Calculated properties

r2SCAN+rVV10 gives a free-standing (111) slab of polar orthorhombic (Pca21) Hf0.5Zr0.5O2 with 3 cation layers (polar axis c, Hf and Zr in alternate planes, in-plane lattice relaxed, with areas as cut, bare) (remark: this method missed its lab check) a Δd_1,2/d_bulk (cation layers counted from the positive-polarization face) of 2.7 % and a Δd_2,3/d_bulk (cation layers counted from the positive-polarization face) of 2.7 %.
r2SCAN+rVV10 predicts that a free-standing (101) film of 4 cation layers cut from tetragonal (P42/nmc) HfO2 (indexed on a 3.6 × 3.6 × 5.2 Å cell, bare) (remark: this method missed its lab check) has a percentage change from bulk in the separation of cation layers 1 and 2 (labelled from the surface inwards, mean of upper and lower faces) of -2.0 % and a percentage change from bulk in the separation of cation layers 2 and 3 (labelled from the surface inwards, mean of upper and lower faces) of -0.3 %.
r2SCAN+rVV10 predicts that a free-standing (111) slab of monoclinic (P21/c) ZrO2 with 8 cation layers (clean slab) (remark: this method missed its lab check) has a percentage change from bulk in the separation of cation layers 1 and 2 (labelled from the surface inwards, mean of upper and lower faces) of -0.2 %, a percentage change from bulk in the separation of cation layers 2 and 3 (labelled from the surface inwards, mean of upper and lower faces) of 0.2 %, a percentage change from bulk in the separation of cation layers 3 and 4 (labelled from the surface inwards, mean of upper and lower faces) of 0.1 % and a percentage change from bulk in the separation of cation layers 4 and 5 (labelled from the surface inwards, mean of upper and lower faces) of 0.1 %.